{"formula": "YAu2", "sg": "I4/mmm", "xc": "LAK", "remark": "not checked against measurements", "ballistic conductance per area (across the (001) plane) [×10¹⁵ S/m²]": 0.511, "ballistic conductance per area (across the (100) plane) [×10¹⁵ S/m²]": 0.438, "ballistic conductance per area (across the (110) plane) [×10¹⁵ S/m²]": 0.451, "ballistic conductance per area (across the (101) plane) [×10¹⁵ S/m²]": 0.463, "ballistic conductance per area (across the (111) plane) [×10¹⁵ S/m²]": 0.462, "ballistic conductance per area (mean over all planes) [×10¹⁵ S/m²]": 0.480}
{"formula": "one added water molecule (whole or as two hydroxyls) in amorphous In-Ga oxide (In:Ga = 1:5)", "case": "at a site beside a void where it rests at charge 0 as two hydroxyls, with O bonded to Ga at 1.89 Å, In at 2.20 Å, Ga at 2.26 Å, and O bonded to Ga at 1.93 Å, Ga at 1.94 Å, Fermi level at the conduction band minimum, against water vapour", "xc": "HSE06", "remark": "a learned potential made the glass; not checked against measurements, and a related check on crystals missed; without dispersion; one site in one model", "formation energy (charge 0) [eV]": -0.80}
{"formula": "interstitial N in the Ru(0001) subsurface", "case": "1.7 N atoms/nm², most stable site up to 2.15 Å deep", "xc": "rev-vdW-DF2", "height of N above the clean surface's top atoms [Å]": -1.10, "distance from N to the nearest Ru [Å]": 1.81, "Bader charge of N [e]": -0.84}
{"formula": "IGZO (InGaZnO₄)", "sg": "P2/m, #10", "case": "Al_Ga-Oᵢ associate, Ga and Zn ordered in rows, charge 0, Cs symmetry, local vibrational mode: the 2nd highest of 2, shared by the defect's O and Al", "xc": "HSE06 at r2SCAN's lattice", "remark": "its lab check passed, but had no case like this; may lie within the host's longitudinal optical band", "harmonic wavenumber [cm-1]": 705}
{"formula": "amorphous In-Zn oxide (In:Zn = 1:1)", "case": "In atom (neighbours O at 2.11, 2.12, 2.15, 2.19, 2.24 and 2.36 Å; nearest metal In at 3.12 Å; 2.94 Å from the defect) at interstitial H (charge +1; as a hydroxyl; nearest metals Zn at 2.5 Å, Zn at 2.5 Å, In at 2.8 Å, In at 2.9 Å and In at 3.1 Å)", "xc": "HSE06 ΔSCF on r2SCAN geometries", "remark": "not checked against measurements; a learned potential made the glass; without the cell's charged background, about 0.2 eV higher per unit of positive charge", "core-level In 3d binding-energy shift (relative to its element's mean in the defect-free film) [eV]": 0.05}
{"formula": "rock salt AlN with Sc on 25% of the cation sites", "case": "stress-free, one quasi-random Al36Sc12N48 cell", "xc": "PBEsol", "remark": "the same calculation in r2SCAN+rVV10 missed its lab check", "energy relative to the wurtzite phase [meV per formula unit]": 45.7}
{"formula": "(224̄1) twin boundary in WC-type MoP", "xc": "r2SCAN", "radius of the largest interstitial hole, to the nearest nucleus [Å]": 2.32}
{"formula": "PF₃ on Si-terminated Mo₃Si(110)", "xc": "rev-vdW-DF2", "remark": "this method missed its lab check on binding energies", "harmonic free energy of adsorption at 10 Pa (200 °C) [eV]": -0.16, "harmonic free energy of adsorption at 10 Pa (300 °C) [eV]": 0.08, "harmonic free energy of adsorption at 10 Pa (400 °C) [eV]": 0.33}